Calculated properties

1. PtI₄ in P3₁21, trigonal: r2SCAN+rVV10 net magnetic moment 0.00 μB/atom
2. PtRuF₆ in R-3, rhombohedral: r2SCAN net magnetic moment 0.00 μB/atom
3. Co₆H in P-3m1, trigonal: r2SCAN net magnetic moment 0.00 μB/atom
4. HoAuGe in P6₃mc, hexagonal: PBE (remark: 4f moments left out) net magnetic moment 0.00 μB/atom